First-principles data

When TiPt2O6 [P-31m, #162] is calculated with PBEsol, the electron effective mass is 0.62 m_e.
We ran r2SCAN+SOC on Li3YAs2 [P-3m1, #164] and found that its electron effective mass is 0.31 m_e.
We ran LDA+U on YCuOS [P4/nmm, #129] and found that its electron effective mass is 0.35 m_e.
We ran WC on half-Heusler TiPdGe and found that its electron effective mass is 1.15 m_e.